When the reaction Co(C5H5)* + H2 → CoH* + CpH on amorphous HfO2 with 6.7 OH per nm², carrying the product of O-H* + CoCp2 → O-Co(C5H5)* + CpH (1.19 nm² cell) is calculated with optB88-vdW//r²SCAN+rVV10 (remark: not checked against measurements; one patch of a glass that a learned potential made; the precursor's own reaction is doubtful; the reference surface relaxed to a lower form), the reaction energy before product desorption, relative to the separated reactants is 0.56 eV, the energy of the separated products relative to the separated reactants is 2.38 eV and the desorption energy of the gaseous by-product is 1.82 eV.
When the reaction Ru(acac)2(CO)2 → Ru(acac)2(CO)* + CO (Ru(acac)2(CO)2 = bis(acetylacetonato)dicarbonylruthenium) on TiN(111), with a full layer of O in the places of the next N, and H on one O in three (1.62 nm² cell) is calculated with rev-vdW-DF2//r²SCAN+rVV10 (remark: not checked against measurements), the reaction energy before product desorption, relative to the separated reactants is -0.29 eV, the energy of the separated products relative to the separated reactants is -0.04 eV and the desorption energy of the gaseous by-product is 0.25 eV.
When the reaction O-[C3H9Si]* + Si(OH)(OtBu)3 → O-Si(OtBu)3* + [C3H9Si]OH (Si(OH)(OtBu)3 = tris(tert-butoxy)(hydroxy)silane) at a full inhibitor layer of (dimethylamino)trimethylsilane (bound by SiMe3(NMe2) + H* → SiC3H9* + C2H7N; 2.8 per nm²), less one molecule per cell, on OH-terminated amorphous SiO2 (4.1 OH nm⁻²) (1.45 nm² supercell) is calculated with r²SCAN+rVV10 (remark: not checked against measurements; a higher saddle may lie on the way; one patch of a glass that a learned potential made; the slab has a lower form), the transition-state energy relative to the separated reactants is 2.42 eV and the ETS − EIS, with the adsorbed state as initial state (IS) is 3.35 eV.
When the reaction [C6H6N]* + AlHMe2 → Me* + [C6H6N]AlHMe (AlHMe2 = hydridodimethylaluminium) at a full inhibitor layer of aniline (bound by aniline → C6H6N* + ½ H2; 5.4 per nm²) on bare Cu(111) surface (1.48 nm² supercell) is calculated with optB88-vdW//r²SCAN+rVV10 (remark: not checked against measurements; a lower path may exist; an inhibitor lifts off the surface, over an unknown barrier; includes a rearrangement of the surface; its electronic state is in doubt; the top may be a constrained point on the way into the layer), the transition-state energy relative to the separated reactants is 3.23 eV.
We ran optB88-vdW//r²SCAN+rVV10 on the reaction Ru(EtCp)2 → C14H17Ru* + H* (by C-H scission; Ru(EtCp)2 = bis(ethylcyclopentadienyl)ruthenium) at a full inhibitor layer of butyl(dimethylamino)dimethylsilane (bound by SiMe2(nBu)(NMe2) → SiC8H20N* + ½ H2; 1.9 per nm²), less one molecule per cell, on bare Ru(0001) surface (1.57 nm² supercell) (remark: not checked against measurements; an unconfirmed saddle; the inhibitors move aside, over an unknown barrier) and found that its transition-state energy relative to the separated reactants is -0.09 eV, its ETS − EIS, with the adsorbed state as initial state (IS) is 0.92 eV and its shift of the transition-state energy by the inhibitor, inhibited less uninhibited surface, each at its best site is 1.58 eV.